DFT (PBEsol) gives P substituting for O (site 1 of 3) in Ag2BiO3 (space group Pnn2) (1 in 12) a ΔE_sub of 1.96 eV.
DFT (PBEsol) gives a (001)-oriented Pt2Ta surface (space group Cmcm) (7.1-Å-thick slab) a density of states within about 0.2 eV of the Fermi energy of 0.527 states/eV per atom.